Simulation summary

crystal	case	functional	remark	indium-115 quadrupolar coupling C_Q [MHz]	EFG tensor asymmetry
InGaZnO$_4$ (amorphous, low density, 5.53 g/cm³)	In atom (bonded to 5 O; 3.02 Å from the defect) at an O vacancy holding one H (charge +1; as H on metal; the missing O was bonded to 3 In and 1 Ga; nearest metals Ga at 1.9 Å, In at 2.3 Å, In at 2.4 Å, In at 2.5 Å and In at 3.0 Å)	r2SCAN	such values missed their lab check, which had only other elements; a learned potential made the glass	-219	0.38